Li1 Sc2 Te4 in #166 | r²SCAN+rVV10 | ρ 5.19 g/cm^3 | formation energy ΔEcp relative to the most competing phases 78 meV/atom | E_coh 4.10 eV/atom | D(EF) 0.34 per eV per atom
La16MnIr7O48 in P-1 | r2SCAN | ρ 6.96 g/cm^3 | formation energy ΔEcp relative to the most competing phases 19 meV/atom | E_coh 6.00 eV/atom | D(EF) 0.23 per eV per atom
SnTa4O11 in P2/c | r2SCAN | ρ 8.44 g/cm^3 | formation energy ΔEcp relative to the most competing phases 0 meV/atom | E_coh 7.04 eV/atom
C12 F10 in #43 | r²SCAN+rVV10 | ρ 2.16 g/cm^3 | formation energy ΔEcp relative to the most competing phases 326 meV/atom | E_coh 5.44 eV/atom